Computed values

r²SCAN predicts that Sc on Zn's site in zinc-blende ZnSe (space group F-43m) (charge +1) has a mean Bader charge on 4 Se atoms at 2.6 Å from the defect centre of -0.95 e and a mean Bader charge on 12 Zn atoms at 4.1 Å from the defect centre of 0.80 e.